Calculated properties

The (010) surface of Lu2YN3 [Immm] (4.8 Å film) was studied in DFT-PBE, where its IP equals 2.88 eV. Within DFT-HSE06, a (110)-oriented film of SiO2 (approximately 12 Å thick) is found to have an IP of 9.27 eV.